[MS0] ordered CdSn0.5Ge0.5P2 (I-4), (100) slab, d_slab = 14.5 Å: electron affinity χ = 3.97 eV
[BEEF-vdW] In2NSc6 (Fm-3m): electronic DOS in a window of about ±0.4 eV centered on the Fermi energy = 0.926 states/eV per atom
[r2SCAN] Mg3Pd2PtY3 (P31m), tin-on-magnesium substitution (Sn_Mg), 1-in-9 replacement: unit-cell parameter a = 7.406 Å, unit cell dimension c = 4.086 Å, average distance from the dopant site to its 12 nearest neighbors = 3.113 Å, lattice volume change on a per-atom basis = 0.099 %
[LDA] Ag4CuIn (P4/mmm), neutral silver monovacancy (V_Ag) (12-fold site), supercell of 24 atoms: electronic DOS in a window of about ±0.4 eV centered on the Fermi energy = 0.319 states/eV per atom
[PBEsol] pyrochlore gadolinium stannate, vanadium-on-tin substitution, 1-in-8 replacement: unit-cell parameter a = 10.40 Å, average distance from the dopant site to its 6 nearest neighbors = 1.949 Å, lattice volume change on a per-atom basis = -1.479 %
[AM05] Ag4AlAu4 (Cm) (remark: doubtful: it includes the strain energy of another functional's geometry): heat of formation = -0.12 eV/atom
[PBEsol] Na2LiRhH6 (Fm-3m): heat of formation = -0.39 eV/atom
[PBEsol] LaFeCN (P4/nmm): softest optical mode frequency at q = 0 (negative if unstable) = 113.5 cm-1
[optB88-vdW] Au2Pd2V (I4/mmm), (110) slab, d_slab = 3.9 Å: electronic DOS in a window of about ±0.2 eV centered on the Fermi energy = 0.981 states/eV per atom
[LDA] PbGe4O9 (C2), neutral Ge vacancy (site 1 of 3), 28-atom cell, from the pure elements (remark: doubtful: it includes the strain energy of another functional's geometry): formation energy = 11.60 eV
[PBEsol] Hf4MoPd (P4/mmm), (110) slab, d_slab = 4.7 Å (remark: doubtful): electronic DOS in a window of about ±0.2 eV centered on the Fermi energy = 1.153 states/eV per atom
[PBEsol] rutile CrO2 (P42/mnm), (100) surface, 11.0 Å film: total magnetic moment per atom = 0.67 μB/atom
[r2SCAN] CHf2In2Ti4 (I4/mmm), (101) slab, d_slab = 4.9 Å: electronic DOS in a window of about ±0.2 eV centered on the Fermi energy = 1.272 states/eV per atom
[HSE06] SrZnOTe (P21), Cd substituting for Zn, 1 in 8: substitutional energy = 0.48 eV
[GAM] Al6Co5Pt (Cmmm) (remark: doubtful: it includes the strain energy of another functional's geometry): heat of formation = -0.54 eV/atom
[HSE06] CeRuSi3 (I4mm), palladium-on-ruthenium substitution (Pd_Ru), 1-in-5 replacement: electronic DOS in a window of about ±0.4 eV centered on the Fermi energy = 0.525 states/eV per atom